Calculated properties

Compound	Space group	Theory	Result
trigonal Co5Cs8O14	#150	r2SCAN+U	volume 26.6 Å³/atom
ScBeCH	P-6m2	r2SCAN+rVV10	formation energy -0.56 eV/atom
hexagonal B2Li3Mg2Ti2	#187	r2SCAN	bulk modulus 49 GPa
cubic CrRuScTc	#216	r2SCAN	calculated band gap 0.00 eV